1. F solute at the Σ9(114)[1$\bar{1}$0] STGB in fcc Cu, Cu-site substitution at the loosest site, GB area per solute 1.08 nm²: DFT-r2SCAN (remark: this method missed its lab check) segregation energy from a substitutional site in bulk Cu (negative if bound) -0.21 eV